DFT results

At the r2SCAN-D4//ωB97X-D3(BJ) level, the gas-phase dissociative electron attachment e⁻ + Pt(CO)3(PMe3) → Pt(CO)2(PMe3)⁻ + CO (remark: not checked against measurements) shows a 0 K thermochemical threshold energy of 0.21 eV.